DFT results

Ga1 Mn1 in P2$_{1}$3; HISS (remark: doubtful); volume 17.3 Å³/atom
As3 Ba2 Bi1 Fe2 Rh2 in C2; MACE-MPA-0 (machine-learned potential) (remark: doubtful: it relaxed to a cell whose proportions differ from the given one's by over 8%); bulk modulus 58 GPa